Task: estimate the LAK on r2SCAN geometries result for an O atom (bonded to 1 In, 1 Ga and 1 Zn at 1.83 to 2.15 Å) in amorphous InGaZnO4 (cooled at 3 K/ps) (defect-free, quenched sample 7) (remark: such values missed their lab check; a learned potential made the glass).
Answer: quadrupole coupling C_Q of ¹⁷O 4.04 MHz